Simulation summary

r2SCAN+rVV10 run on (Sr, Hf)-codoped w-GaN with Sr on 25% and Hf on 25% of cation sites, 0 GPa, Ga24Sr12Hf12N48 quasirandom supercell, single configuration, one polar domain (remark: not checked against measurements) finished: elastic constant C11 = 173 GPa, elastic constant C12 = 121 GPa, elastic constant C13 = 80 GPa, elastic constant C33 = 138 GPa, elastic constant C44 = 55 GPa
non-spin-polarized r2SCAN+rVV10//rev-vdW-DF2 run on the reaction CH4* → CH3* + H* on Ru(10-11) (remark: the same calculation in rev-vdW-DF2 missed its lab check; these minima needn't be the lowest) finished: forward barrier from the local minimum just before the transition state = 0.576 eV, reverse barrier from the local minimum just after the transition state = 1.325 eV
LAK run on O interstitial in a TiN(001)/amorphous Ta2O5/TiN(001) stack with 5.2 additional O per nm², depth in electrode 2.3 Å (from interface 1), sheet density 8.6×10¹³ cm⁻² (remark: one site in one model; the defect moves or rebonds away from this site) finished: Bader charge of the O atom = -1.44 e
rev-vdW-DF2 run on CH3C overlayer on CoSi2(110) with both Co and Si exposed, lateral cell area: 1.21 nm² (remark: not checked against measurements; the surface itself rearranges) finished: mean formation energy per adsorbate (8.2 per nm², against CH4(g) and H2(g)) = 1.99 eV, mean formation energy per adsorbate (9.9 per nm², against CH4(g) and H2(g)) = 2.18 eV
r2SCAN-D4//ωB97M-V run on gas-phase reaction WBr5 + H2 → WHBr4 + HBr (remark: not checked against measurements; spin-orbit coupling is treated only roughly) finished: activation enthalpy at 298 K (one step, from separated reactants) = 83.4 kJ/mol
r2SCAN+rVV10 run on shorted MIM structure with nickel-terminated NiAl(001) plates and a (001)-oriented P4mm KNbO3 insulator, 17 cation planes thick, ending in NbO2, CsCl-type NiAl strained to fit the film, abrupt single-domain model, at the interface that the polarization points toward (remark: not checked against measurements) finished: distance from the film's outermost cations to the electrode's first plane = 1.88 Å, buckling of the electrode's first plane = 0.00 Å, Bader charge of the nearer half of the electrode = 0.73 e/nm², mean Bader charge of the film's outermost O = -1.19 e, greatest height of the film's O beyond its outermost cations = -0.03 Å
PBEsol on HSE06 geometries run on Al2O3 layer on the (0001) surface of Al0.25Ga0.75N, O vacancy (charge +2; 0.8 Å into the amorphous Al2O3 from the interface at the Ga face (0001) of Al0.25Ga0.75N; nearest its centre are Al at 2.1 Å, O at 2.2 Å and Al at 2.2 Å) in a stack (remark: atoms' shifts narrowly missed their lab check; one small model of the interface; the glass has partly ordered) finished: initial-state N 1s binding-energy shift caused by the defect (one atom 2.5 Å from the defect's centre) = 1.43 eV, initial-state O 1s binding-energy shift caused by the defect (one atom 2.6 Å from the defect's centre) = 1.05 eV, initial-state O 1s binding-energy shift caused by the defect (one atom 2.9 Å from the defect's centre) = 0.78 eV, initial-state Al 2p binding-energy shift caused by the defect (one atom 3.0 Å from the defect's centre) = 0.85 eV, initial-state O 1s binding-energy shift caused by the defect (one atom 3.1 Å from the defect's centre, the lower in value of 2 sorts there) = 0.67 eV, initial-state O 1s binding-energy shift caused by the defect (one atom 3.1 Å from the defect's centre, the higher in value of 2 sorts there) = 0.85 eV
harmonic transition-state theory on r2SCAN+rVV10//rev-vdW-DF2 run on surface step cyclo[CCH2CHCHCHCHCHCH]* → cyclo[CCHCHCHCHCHCHCH]* + H* on the Al-terminated θ-CuAl2(001) surface (remark: the same calculation in rev-vdW-DF2 missed its lab check on barriers) finished: log10 of the forward rate constant in s⁻¹ (200 °C) = 2.8, log10 of the forward rate constant in s⁻¹ (300 °C) = 4.7, log10 of the forward rate constant in s⁻¹ (400 °C) = 6.1, log10 of the backward rate constant in s⁻¹ (300 °C, per site at unit coverages) = 6.2
HSE06 run on β-trisilicon tetranitride in No. 176, point defect Zn(Si), charge 0, spin 1, about Cs symmetry, nucleus: N with 2 Si at 1.66 to 1.67 Å and 1 Zn at 1.89 Å, 3.17 Å from the atom with the most spin, mean of 2 alike finished: principal ¹⁴N hyperfine value (smallest in size) = 0.28 MHz, principal ¹⁴N hyperfine value (middle in size) = 0.90 MHz, principal ¹⁴N hyperfine value (largest in size) = 3.64 MHz, core-polarization part of the isotropic ¹⁴N hyperfine coupling = -1.21 MHz
HSE06 on r2SCAN+rVV10 geometries run on freestanding Hf0.5Zr0.5O2 membrane with (110) faces and 4 cation layers, derived from the polar oIII polymorph (Pca2_1), [001] polar axis, Hf and Zr on alternating atomic planes, pristine surfaces (remark: this method missed its lab check; the k-mesh can miss a band edge) finished: ionisation energy (from the bulk band edge, mean of both faces) = 6.86 eV
HSE06-D3(BJ)//r2SCAN+rVV10 run on amorphous SiO2 with 4.1×10¹⁴ OH/cm², (cyclopentadienyl)tris(dimethylamido)hafnium adsorbed on a full inhibitor layer of butanoic acid (bound by nPrCOOH + OH* → C4H7O2* + H2O; 3.4 per nm²), less one molecule per cell,, slab cell with a surface area of 1.45 nm² (remark: not checked against measurements; one patch of a glass that a learned potential made; the slab has a lower form) finished: molecular adsorption energy (negative if bound) = -1.20 eV
LAK on r2SCAN geometries run on amorphous indium gallium zinc oxide with an atomic ratio of In:Ga:Zn = 1:3:6, O atom (bonded to 2 Ga and 1 Zn; 2.66 Å from the defect) at an O vacancy (charge 0; the missing O was bonded to 2 Ga and 1 Zn; nearest metals Ga at 1.3 Å, Ga at 1.3 Å, Zn at 3.0 Å, Zn at 3.0 Å and Zn at 3.5 Å) (remark: such values missed their lab check; a learned potential made the glass; includes a lasting rearrangement of the glass) finished: quadrupole coupling C_Q of ¹⁷O = 5.18 MHz
harmonic transition-state theory on optB88-vdW//rev-vdW-DF2 run on Rh(111): cyclo[CCCH2CHCHCHCH2CH]* → cyclo[CCCH2CHCHCCH2CH]* + H* (remark: the same calculation in rev-vdW-DF2 missed its lab check on barriers) finished: log10 of the forward rate constant in s⁻¹ (200 °C) = 6.6, log10 of the forward rate constant in s⁻¹ (300 °C) = 7.7, log10 of the forward rate constant in s⁻¹ (400 °C) = 8.5, log10 of the backward rate constant in s⁻¹ (300 °C, per site at unit coverages) = 7.2
r2SCAN+rVV10 run on 180° domain wall lying on (10-10) in R3c LiTaO3, X wall, +3% biaxial strain perpendicular to the polar axis finished: wall width 2ξ of a tanh profile = 2.7 Å
HSE06-D3(BJ)//r2SCAN+rVV10 run on amorphous-phase AlF3, reaction Al* + 3 F* + 2 SiCl4(g) → Al vacancy + AlFCl2(g) + 2 SiFCl3(g) at a top Al atom (originally bonded to 5 F), A = 1.39 nm² per surface cell (remark: r2SCAN+rVV10 missed its lab check on which materials etch; one site of one small amorphous model) finished: overall reaction energy per atom removed = 3.37 eV
HSE06 on r2SCAN geometries run on low-density non-crystalline InGaZnO4 (mass density 5.53 g/cm³), O atom (bonded to 2 Ga and 1 Zn; 2.67 Å from the defect) at interstitial H (charge -1; as H on metal; nearest metals In at 1.8 Å, In at 2.3 Å, Ga at 3.2 Å, Zn at 3.5 Å and Ga at 3.5 Å) (remark: such values missed their lab check; a learned potential made the glass; usually not the lowest form at this charge) finished: quadrupole coupling C_Q of ¹⁷O = 5.19 MHz
rev-vdW-DF2 run on the reaction HF* + O* → OH* + F* on W(110) (remark: this method missed its lab check) finished: activation barrier from the separately adsorbed reactants = 0.01 eV
r2SCAN + SOC run on Ba3Rh4Ge16 in No. 139, relaxed using the r2SCAN functional finished: mean Fermi velocity = 4.02 ×10⁵ m/s
PBE0-D3(BJ) run on gaseous Mo(CO)5(NMe3) finished: dipole moment = 6.16 D, HOMO energy = -6.30 eV, theoretical HOMO-LUMO gap = 4.49 eV, zero-point energy = 434.4 kJ/mol, standard entropy at 298 K = 571 J/(mol K), harmonic wavenumber of the strongest infrared band = 2049 cm-1
r2SCAN+rVV10 run on a-Si:H supercell of composition H12Si108 (hydrogen atomic fraction 10%), reaction Si-H + H2 → Si-H + H2 of one molecule with one Si-H bond, at one 1.5 Å bond picked for a low product, with the attacked Si bonded to 1 H and 3 Si, and the leaving H to 1 Si (remark: this method missed its lab check on reaction energies; a learned potential made the glass; some cells of the glass have a lower form; an exchange, so it measures only a rearrangement of the glass; counted from a lower form of the glass) finished: reaction energy (from the free gas and the empty glass, with the by-product removed to the gas, negative if favourable) = 0.00 eV
r2SCAN + T-matrix and Boltzmann transport run on diamond cubic elemental silicon in No. 227, point defect Hf(Si), neutral charge state, relaxed off-site Hf, defect density 1e20 cm^-3, relaxation time approximation at 300 K (remark: this method missed its lab check) finished: phonon frequency (below which 50% of the heat is carried) = 3.3 THz, phonon mean free path (below which 50% of the heat is carried) = 52 nm
DD-r2SCAN run on β-gallia, point defect Li(Ga), Ga site type: 4 × O at mean 1.84 Å, spin polarization 2 μB at q = 0 and 1 μB at q = -1 (remark: such values missed their lab check) finished: vertical emission energy if radiative (electron capture at charge 0) = 1.97 eV, vertical photoionization energy (electron release from charge -1) = 4.68 eV
PBEsol run on polar orthorhombic (Pca21) Hf0.5Zr0.5O2 with Ti on 6.25% of the cation sites, 0% biaxially strained (111) film, disorder represented by a single Hf15Zr15Ti2O64 SQS, concerted polarization flip via Pbcm as the oxygens pass between cations from one side of their plane to the other (remark: not checked against measurements) finished: switching barrier = 140.3 meV per formula unit, energy of the reversed state relative to the start, with the dopants left in place = 0.2 meV per formula unit, spontaneous polarization (half the charge switched along c) = 67.9 μC/cm²
CCSD(T)//ωB97X-D3(BJ) run on the gas-phase dissociative ionization e⁻ + AuMe(N2) → AuMe + N2⁺ + 2 e⁻ (remark: not checked against measurements) finished: thermochemical threshold energy at 0 K = 16.10 eV
B2GP-PLYP-D3(BJ)//ωB97X-D3(BJ) run on electron-induced cleavage of a free FeBr(CO)2 molecule into neutral FeBr(CO), the CO⁺ fragment ion and 2 outgoing electrons (remark: not checked against measurements; a ground state's spin is unsure; spin-contaminated) finished: thermochemical threshold energy at 0 K = 14.52 eV
scalar-relativistic PBE0 run on isolated neutral Al–Pd diatomic system, lowest-energy state found, with respect to the isolated atoms (remark: not checked against measurements) finished: interaction energy (0.5 Å apart) = 1132.1 eV, interaction energy (0.6 Å apart) = 644.7 eV, interaction energy (0.7 Å apart) = 390.1 eV, interaction energy (0.8 Å apart) = 244.7 eV, interaction energy (0.9 Å apart) = 155.1 eV, interaction energy (1 Å apart) = 97.07 eV
ωB97M-V/SMD//B3LYP-D4 run on the transition state in the aqueous cleavage of the As-O bond of As(OH)2-OAs(OH)2 (a cluster model of the native oxide of a III-V compound of As) by HF with H3O⁺, 3 further explicit waters, etchant at 1 mol/L, its parts already together, direct path with no adduct; at this point: As-F forms, As-O breaks and 2 H transfers finished: As-O Wiberg bond order (bond to the leaving group) = 0.54, intrinsic atomic orbital charge on the central As = 1.40 e, intrinsic atomic orbital charge on the leaving O = -0.74 e, As-F Wiberg bond order (forming bond) = 0.16
r2SCAN+rVV10 run on (Ca, Si)-codoped w-AlN with Ca on 4.17% and Si on 4.17% of cation sites, zero stress, one Al44Ca2Si2N48 SQS supercell, coherent switching path through the planar layered-hexagonal structure (remark: not checked against measurements) finished: switching barrier = 248.2 meV per formula unit, energy of the reversed state relative to the start, with the dopants left in place = 2.6 meV per formula unit, spontaneous polarization (half the charge switched along c) = 133.6 μC/cm²
scalar-relativistic PBE0 run on isolated neutral Zn–As diatomic system, lowest state found, head-on (180° c.m. scattering), c.m. energies (remark: not checked against measurements) finished: distance of closest approach (at 1 eV) = 1.924 Å, distance of closest approach (at 3 eV) = 1.748 Å, distance of closest approach (at 10 eV) = 1.511 Å, distance of closest approach (at 30 eV) = 1.267 Å, distance of closest approach (at 100 eV) = 1.006 Å, distance of closest approach (at 300 eV) = 0.798 Å
ωB97M-V//ωB97X-D3(BJ) run on electron-impact fragmentation of InCl3(NH3) gas into the cation InCl2(NH3)⁺ and the atomic anion Cl⁻ (remark: not checked against measurements) finished: thermochemical threshold energy at 0 K = 7.41 eV
r2SCAN+rVV10 run on 180° domain wall on (010) in polar orthorhombic (Pca21) Hf0.5Zr0.5O2, with the tetragonal pattern reversed and the polar layers in register, which is locally Pbca, cations ordered in planes that alternate along c, at -3% biaxial strain across the polar axis (remark: not checked against measurements) finished: theoretical band gap (of a single domain, on the supercell's k-mesh) = 4.49 eV, theoretical band gap (with the walls, on the supercell's k-mesh) = 4.47 eV, valence band edge relative to a single domain's = -0.01 eV, conduction band edge relative to a single domain's = -0.03 eV
r²SCAN run on InN in P63mc, Si on In's site at the I1 stacking fault on (0001), charge +1 (remark: not checked against measurements) finished: segregation energy (on the site nearest the fault plane, negative if bound, from the side of the polar fault on which the guest's energy is lower) = 0.033 eV, segregation energy (on the lowest site near the fault, negative if bound, from the side of the polar fault on which the guest's energy is lower) = 0.002 eV